According to r2SCAN+U+rVV10, monoclinic Tl2Mn3Cl8 [C2/m] (at 300 K) has a lattice thermal conductivity along the a axis within a single 100 nm grain of 0.48 W m⁻¹ K⁻¹, a grain-interior phonon thermal conductivity parallel to b at 100 nm grain size of 0.57 W m⁻¹ K⁻¹ and a κ_L ∥ c (within one 100 nm grain) of 0.67 W m⁻¹ K⁻¹.
According to HSE06 + SOC, CB electrons in monoclinic Ba2Cd2As3 [C2/m] has a (PF/τ)_max (300 K) of 6.1 ×10¹⁰ W/(m K² s), a (PF/τ)_max (600 K) of 12 ×10¹⁰ W/(m K² s) and a (PF/τ)_max (900 K) of 17 ×10¹⁰ W/(m K² s).
According to DFT-r2SCAN, orthorhombic Sr2BN2Cl [Pnma] (at 600 K) has a frequency at 50% cumulative lattice thermal conductivity for 100 nm grains of 57 cm⁻¹ and a frequency at 90% cumulative lattice thermal conductivity for 100 nm grains of 141 cm⁻¹.
At the r2SCAN+rVV10 and PBEsol+U level, orthorhombic RbFe2Te3 [Cmcm] shows a static dielectric constant κ of 14.8.